First-principles data

- La$_{5}$NiTe$_{2}$(010) slab (Pbam), d$_{slab}$ = 6.3 Å: HSEsol (remark: doubtful: it includes the strain energy of another functional's geometry) γ$_{surf}$ 0.78 J m⁻²
- B2 VRu(110) slab, d$_{slab}$ = 8.4 Å: DFT-r2SCAN γ$_{surf}$ 2.45 J m⁻²
- Sr$_{2}$AgGa(110) slab (P4/mmm), d$_{slab}$ = 5.4 Å: PET-OMat-S (machine-learned potential) γ$_{surf}$ 0.36 J m⁻²
- Hf2AlN MAX phase (P63/mmc), (11-20) surface, 7.9 Å film: r2SCAN+SOC (remark: doubtful: it includes the strain energy of another functional's geometry) γ$_{surf}$ 2.16 J m⁻²
- YNi$_{4}$GaAl$_{2}$(11$\bar{2}$0) slab (R$\bar{3}$m), d$_{slab}$ = 6.0 Å: SevenNet-l3i5 (machine-learned potential) γ$_{surf}$ 1.32 J m⁻²
- MoCoNi2 (I4/mmm), (100) surface, 3.5 Å film: DFT-HSE06 (remark: doubtful: it includes the strain energy of another functional's geometry) γ$_{surf}$ 2.74 J m⁻²
- Tl$_{3}$Cd$_{2}$I$_{7}$(010) slab (Pbam), d$_{slab}$ = 7.4 Å: DFT-PBEsol γ$_{surf}$ 0.12 J m⁻²
- MgZrPdCu(110) slab (F$\bar{4}$3m), d$_{slab}$ = 13.6 Å: PET-OMat-S (machine-learned potential) γ$_{surf}$ 1.31 J m⁻²
- ScV$_{2}$(110) slab (I4/mmm), d$_{slab}$ = 9.0 Å: rev-vdW-DF2 (remark: doubtful: it includes the strain energy of another functional's geometry) γ$_{surf}$ 2.09 J m⁻²
- Rh$_{4}$Ni(001) slab (I4/mmm), d$_{slab}$ = 18.2 Å: HSE12s (remark: doubtful: it includes the strain energy of another functional's geometry) γ$_{surf}$ 2.80 J m⁻²
- VSn (I4/mmm), (001) surface, 22.3 Å film: DFT (LDA) (remark: doubtful: it includes the strain energy of another functional's geometry) γ$_{surf}$ 0.75 J m⁻²
- TiPtAu (I4mm), (110) surface, 9.4 Å film: DFT-PBEsol γ$_{surf}$ 1.63 J m⁻²
- Heusler TiRu$_{2}$Si(110) slab, d$_{slab}$ = 10.5 Å: HISS (remark: doubtful: it includes the strain energy of another functional's geometry) γ$_{surf}$ 3.21 J m⁻²
- Rb3AuSn4 (Pmmn), (001) surface, 13.1 Å film: DFT-r2SCAN γ$_{surf}$ 0.44 J m⁻²
- TiTaPtAl$_{3}$(110) slab (Amm2), d$_{slab}$ = 8.2 Å: r2SCAN+SOC γ$_{surf}$ 2.15 J m⁻²
- Y6Al2N (Fm-3m), (111) surface, 21.9 Å film: r2SCAN+SOC (remark: doubtful: it includes the strain energy of another functional's geometry) γ$_{surf}$ 1.10 J m⁻²
- MgZrRh(100) slab (P4/nmm), d$_{slab}$ = 16.2 Å: r2SCAN+D3(BJ)-ATM γ$_{surf}$ 2.10 J m⁻²
- FeRh5Ga4 (P4/mmm), (101) surface, 11.7 Å film: DFT-r2SCAN γ$_{surf}$ 2.17 J m⁻²
- CaZn$_{3}$Ga(100) slab (I4mm), d$_{slab}$ = 6.3 Å: DFT-r2SCAN γ$_{surf}$ 1.05 J m⁻²
- half-Heusler TaIrGe(110) slab, d$_{slab}$ = 6.3 Å: r2SCAN+D3(BJ) γ$_{surf}$ 2.91 J m⁻²
- WPd$_{4}$(10$\bar{1}$1) slab (R$\bar{3}$m), d$_{slab}$ = 4.8 Å: HSE12s (remark: doubtful: it includes the strain energy of another functional's geometry) γ$_{surf}$ 1.72 J m⁻²
- YScCTe (P63mc), (11-20) surface, 5.5 Å film: GAM (remark: doubtful: it includes the strain energy of another functional's geometry) γ$_{surf}$ 0.85 J m⁻²
- PtPdZn$_{4}$(110) slab (C2/m), d$_{slab}$ = 13.4 Å: optB86b-vdW (remark: doubtful: it includes the strain energy of another functional's geometry) γ$_{surf}$ 1.42 J m⁻²
- Ir$_{2}$Ni(010) slab (Immm), d$_{slab}$ = 12.9 Å: DFT-PBEsol γ$_{surf}$ 3.10 J m⁻²
- Co$_{2}$Ni$_{2}$GeSi$_{3}$(110) slab (Fmm2), d$_{slab}$ = 6.6 Å: DFT-PBEsol γ$_{surf}$ 1.39 J m⁻²
- BaSiSe$_{3}$(001) slab (C2/m), d$_{slab}$ = 16.0 Å: DFT-PBEsol γ$_{surf}$ 0.15 J m⁻²
- CaLaRh$_{4}$In$_{2}$(11$\bar{2}$0) slab (P$\bar{6}$m2), d$_{slab}$ = 11.3 Å: BEEF-vdW (remark: doubtful: it includes the strain energy of another functional's geometry) γ$_{surf}$ 1.03 J m⁻²
- ZrCuGe(001) slab (Pnma), d$_{slab}$ = 14.6 Å: DFT-PBEsol γ$_{surf}$ 2.28 J m⁻²
- MgHf$_{2}$O$_{5}$(001) slab (Cmcm), d$_{slab}$ = 5.2 Å: r2SCAN+rVV10 (remark: doubtful: it includes the strain energy of another functional's geometry) γ$_{surf}$ 2.15 J m⁻²
- Y$_{4}$AlSe$_{2}$(110) slab (Cmcm), d$_{slab}$ = 7.6 Å: HISS (remark: doubtful: it includes the strain energy of another functional's geometry) γ$_{surf}$ 1.07 J m⁻²
- SrCuGe(11$\bar{2}$0) slab (P6$_{3}$/mmc), d$_{slab}$ = 8.3 Å: N12 (remark: doubtful: it includes the strain energy of another functional's geometry) γ$_{surf}$ 0.90 J m⁻²
- WMo(010) slab (Amm2), d$_{slab}$ = 4.4 Å: AM05 (remark: doubtful: it includes the strain energy of another functional's geometry) γ$_{surf}$ 3.36 J m⁻²